LC-ωPBE-D3(BJ)/SMD//B3LYP-D4 predicts that the reaction of H3PO4 with Ge(OH)3–OGe(OH)3 (model compound for GeO2) that cleaves the Ge–O linkage in aqueous solution (associative attack at 1 molar etchant, with 4 more water molecules included explicitly) (remark: this method missed its lab check) has a G(reactant complex) − G(separated reactants) at 25 °C of 8.7 kJ/mol, an activation free energy from the separated reactants to the first transition state (Ge–O bond formation) at 25 °C of 35.5 kJ/mol, a ΔG(INT1, adduct) at 25 °C relative to separated reactants of 21.0 kJ/mol, a G(TS2) − G(separated reactants) for H transfer at 25 °C of 29.5 kJ/mol, a Gibbs energy ΔG of the 2nd intermediate (addition complex) relative to the infinitely separated reactants at 25 °C of 26.8 kJ/mol and a ΔG‡ for Ge-O bond cleavage via TS3 measured from the separated reactants at 25 °C of 30.7 kJ/mol.